When the reaction Rh(C2H4)(acac)* → Rh(acac)* + C2H4* on Rh(111) (acac: acetylacetonate) is calculated with optB88-vdW//rev-vdW-DF2 (remark: the same calculation in rev-vdW-DF2 missed its lab check; the saddle has no imaginary mode on a rigid slab), the activation barrier from the adsorbed reactant is 0.24 eV.